formula & space group & functional & magnetization M [μ_B/atom] \\
\hline
Zr4VSb3 & No. 63 & GGA-PBE & 0.00 \\
V3Tc4B3 & No. 186 & r²SCAN & 0.00 \\